Calculated properties

EtI adsorbed on bare W(110), 0.88 intact molecules per nm²
functional: rev-vdW-DF2
remark: at best metastable, as a reacted form is lower in r2SCAN+rVV10
shortest bond from adsorbate I to surface W: 2.83 Å